Computed values

NbVMoO8 (Cm, no. 8) by PBEsol+U (remark: doubtful: it includes the strain energy of another functional's geometry) → mixing enthalpy with respect to Cm V2MoO8 and Cm Nb2MoO8 7.998 meV atom⁻¹